{"compound": "MnBaO2Se(010) surface", "space_group": "No. 63", "system": "Se termination above Ba", "method": "r2SCAN meta-GGA", "occupied surface-state level above the bulk VBM [eV]": 0.23, "directionally averaged tensile surface stress [N/m]": 1.0}
{"compound": "orthorhombic CuSrO2(111) surface", "system": "O termination above Cu", "method": "r2SCAN meta-GGA", "magnetization integrated within the sphere around each topmost Cu atom [Bohr magnetons]": 0.27}
{"compound": "c-indium oxide", "system": "Zn at the In position next to C at the O position (Zn_In–C_O)", "method": "PBE0", "remark": "C_O–Zn_In(+5) may not be converged", "(+3/+5) charge transition level above the VBM [eV]": 2.29}
{"compound": "Zn0.943Sn0.057Se", "space_group": "F-43m", "system": "random alloy", "method": "r2SCAN meta-GGA", "heat of mixing [meV atom⁻¹]": 18.6, "interaction parameter Ω [eV per shared site]": 0.689, "crystallographic density D_x [g/cm³]": 5.26, "deviation from Vegard's law, (V − V_Vegard)/V_Vegard [%]": -0.9}
{"compound": "monoclinic hafnium oxide", "system": "La at the Hf position (La_Hf)", "method": "r2SCAN with HSE06 band edges", "emission FWHM at 300 K for electron capture in charge state 0 [eV]": 0.69}
{"compound": "L21 SnMnRh2", "system": "neutral Rh vacancy (V_Rh), Rh-rich", "method": "r2SCAN meta-GGA", "unrelaxed defect formation energy [eV]": 1.23, "change in total magnetic moment [Bohr magnetons]": -2.5}
{"compound": "LuV0.375Ni0.625O3", "space_group": "No. 62", "system": "random mixed crystal", "method": "r2SCAN+U", "heat of mixing [meV atom⁻¹]": -94.0, "interaction parameter Ω [eV per shared site]": -2.006, "net spin magnetization [μB/atom]": 0.27, "crystallographic density D_x [g/cm³]": 8.62, "deviation from Vegard's law, (V − V_Vegard)/V_Vegard [%]": 2.0}
{"compound": "LiNbF6 (lithium hexafluoroniobate)", "space_group": "No. 148", "system": "(01-12)-oriented surface, F termination above 2 F", "method": "r2SCAN meta-GGA", "outward relaxation of surface F atoms relative to the slab center [angstrom]": 0.09}
{"compound": "DyTlSe2", "space_group": "No. 166", "system": "Dy self-interstitial (Dy_i), in the growth that favours it most", "method": "r2SCAN+rVV10 with HSE06 band edges", "charge-state +3 formation energy (E_F at the VB maximum) [eV]": 1.31, "charge-state +2 formation energy (E_F at the VB maximum) [eV]": 1.82, "charge-state +1 formation energy (E_F at the VB maximum) [eV]": 2.35, "charge-state 0 formation energy (E_F at the VB maximum) [eV]": 3.61, "charge-state -1 formation energy (E_F at the VB maximum) [eV]": 5.09}
{"compound": "CdSe0.375Te0.625", "space_group": "No. 186", "system": "random mixed crystal", "method": "HSE06 hybrid DFT", "calculated energy gap [eV]": 1.45}
{"compound": "Mo2ZnO7", "space_group": "No. 4", "system": "Mo-on-Zn antisite defect (Mo_Zn), in the growth that favours it most", "method": "r2SCAN with HSE06 band edges", "charge-state +4 formation energy (E_F at the VB maximum) [eV]": -6.67, "charge-state +3 formation energy (E_F at the VB maximum) [eV]": -4.94, "charge-state +2 formation energy (E_F at the VB maximum) [eV]": -2.95, "charge-state +1 formation energy (E_F at the VB maximum) [eV]": -0.31, "charge-state 0 formation energy (E_F at the VB maximum) [eV]": 3.48, "charge-state -1 formation energy (E_F at the VB maximum) [eV]": 7.73}
{"compound": "monoclinic ZrO2", "space_group": "P21/c", "system": "Si on Zr's site next to Si on Zr's site", "method": "HSE06 hybrid DFT", "remark": "some electrons of Si_Zr–Si_Zr(-2) may be the host's own", "total magnetic moment in charge state -2 [Bohr magnetons]": 0}